DFT results

## In2NAs(110) [Pmc2_1], 13.5 Å film
HSE06 hybrid DFT results
remark: doubtful: it includes the strain energy of another functional's geometry
surface formation energy: 0.48 J/m2

## Ca2Hf3O8(110) [C2/m], 16.4 Å film
r2SCAN meta-GGA results
surface formation energy: 1.26 J/m2